First-principles data

At the TPSS level, W2Re (Fmmm) shows a density of states within about 0.4 eV of the Fermi level of 0.754 states/eV per atom. According to PBE+D3(BJ), TaWSe4 (P-6m2) has a density of states within about 0.4 eV of the Fermi level of 0.364 states/eV per atom. At the DFT (r2SCAN) level, Ti2WMoSi4 (Pmm2) shows a density of states within about 0.4 eV of the Fermi level of 0.403 states/eV per atom. According to PW91, YAuZn (I4mm) (remark: doubtful) has a density of states within about 0.4 eV of the Fermi level of 0.466 states/eV per atom. According to DFT-PBEsol, SnGeSi6 (P3m1) (2 + 2 superlattice) has a density of states within about 0.4 eV of the Fermi level of 0.116 states/eV per atom. According to r2SCAN+SOC, SrNaIn2 (Fm-3m) has a density of states within about 0.4 eV of the Fermi level of 0.462 states/eV per atom. At the optB88-vdW level, CdNiO2 (P3m1) shows a density of states within about 0.4 eV of the Fermi level of 0.528 states/eV per atom, a spin polarisation near the Fermi level of -69.97 % and a largest spin moment on one atom of 1.530 μB. According to DFT (r2SCAN), SrNaInHg (P4/nmm) (1 + 1 superlattice) has a density of states within about 0.4 eV of the Fermi level of 0.588 states/eV per atom. At the optB88-vdW level, Hf2S2TeSe (P3m1) shows a density of states within about 0.4 eV of the Fermi level of 0.159 states/eV per atom. At the r2SCAN+rVV10 level, AgCu3Ni2Sn2 (Pmm2) shows a density of states within about 0.4 eV of the Fermi level of 0.442 states/eV per atom. According to DFT-PBE, Nb3AsP2 (Imm2) has a density of states within about 0.4 eV of the Fermi level of 0.286 states/eV per atom. At the LAK level, Si6GeCSn4 (Pc) (superlattice with 2/2 periodicity) shows a density of states within about 0.4 eV of the Fermi level of 0.221 states/eV per atom. According to DFT-PBE, FeNiB2 (Amm2) has a density of states within about 0.4 eV of the Fermi level of 0.446 states/eV per atom, a spin polarisation near the Fermi level of -1.61 % and a largest spin moment on one atom of 0.774 μB. At the DFT (LDA) level, HfScN2 (P4/nmm) (2 + 2 superlattice) shows a density of states within about 0.4 eV of the Fermi level of 0.215 states/eV per atom. At the DFT (LDA) level, half-Heusler LuPtBi (F-43m) shows a density of states within about 0.4 eV of the Fermi level of 0.112 states/eV per atom. At the DFT-PBEsol level, A15 Mo3Ge (Pm-3n) shows a density of states within about 0.4 eV of the Fermi level of 0.467 states/eV per atom. At the PW91 level, Mg2AuAgCd2 (P-6m2) shows a density of states within about 0.4 eV of the Fermi level of 0.277 states/eV per atom. At the DFT (LDA) level, VCr (P4/mmm) (superlattice with 3/3 periodicity) shows a density of states within about 0.4 eV of the Fermi level of 0.818 states/eV per atom. According to DFT (r2SCAN), HfZrCN (P3m1) (superlattice with 3/3 periodicity) has a density of states within about 0.4 eV of the Fermi level of 0.222 states/eV per atom. At the DFT-PBE level, rutile WO2 (P42/mnm) shows a density of states within about 0.4 eV of the Fermi level of 0.285 states/eV per atom. At the revTPSS level, Ta2MoCo (Fm-3m) shows a density of states within about 0.4 eV of the Fermi level of 0.625 states/eV per atom, a spin polarisation near the Fermi level of 40.15 % and a largest spin moment on one atom of 1.087 μB. According to RPBE, Pt has a density of states within about 0.4 eV of the Fermi level of 1.556 states/eV per atom, a Drude plasma energy (mean over directions) of 8.449 eV and a resistivity times mean free path, ρλ (mean over directions) of 3.611 10⁻¹⁶ Ω m². Experimentally, it has a plasma energy of 5.1 eV. According to WC, TiWV2O8 (P2) (superlattice with 1/1 periodicity) has a density of states within about 0.4 eV of the Fermi level of 0.466 states/eV per atom, a spin polarisation near the Fermi level of 93.05 % and a largest spin moment on one atom of 1.397 μB. According to PBEsol+SOC, AlAg (P4/nmm) (superlattice with 2/2 periodicity) has a density of states within about 0.4 eV of the Fermi level of 0.364 states/eV per atom. According to DFT (r2SCAN), TiNbCo2Pt2Al2 (Pmmm) (superlattice with 2/2 periodicity) (remark: doubtful: the average over energy may be far from the value at the Fermi level itself, and can even change the other way) has a density of states within about 0.4 eV of the Fermi level of 0.874 states/eV per atom. According to DFT-PBE, HfZrNbN3 (P3m1) has a density of states within about 0.4 eV of the Fermi level of 0.355 states/eV per atom. According to DFT-PBE, TiAu (P-3m1) (4 + 4 superlattice) has a density of states within about 0.4 eV of the Fermi level of 0.865 states/eV per atom. According to DFT (r2SCAN), CoPt2Ni (Pmmm) has a density of states within about 0.4 eV of the Fermi level of 0.939 states/eV per atom, a spin polarisation near the Fermi level of -61.23 % and a largest spin moment on one atom of 2.163 μB. According to DFT-PBE, α-ThSi2-type LaSi2 (I4_1/amd) has a density of states within about 0.4 eV of the Fermi level of 0.488 states/eV per atom. According to DFT-PBE, AlGaNAs (P3m1) has a density of states within about 0.4 eV of the Fermi level of 0.114 states/eV per atom. According to DFT (r2SCAN), AgIn (C2/m) has a density of states within about 0.4 eV of the Fermi level of 0.310 states/eV per atom. At the DFT (LDA) level, Ir2Cu3Ni3 (P2/m) (superlattice with 1/1 periodicity) shows a density of states within about 0.4 eV of the Fermi level of 1.239 states/eV per atom.